Calculated properties

With HSE, we obtain for the (100) surface of FePtNi2 [I-4m2] (3.6 Å film) a density of states within about 0.2 eV of the Fermi level of 0.218 states/eV per atom, a spin polarisation near the Fermi level of 18.29 % and a largest spin moment on one atom of 3.520 μB.

With vdW-DF2, we obtain for Ru6Pt4CuNiAl4 [#139] a theoretical band gap of 0.00 eV.

With GGA-PBEsol, we obtain for the (100) surface plane of Fe3PtNi3 [#107] (6.4 Å slab) (remark: doubtful: the cell's symmetry or starting geometry may have kept it from a lower structure) a surface energy of 2.54 J/m2.

With HSE06+D3, we obtain for a two-dimensional crystal of Sb2STe2 [#166] (1L) a theoretical band gap of 1.13 eV.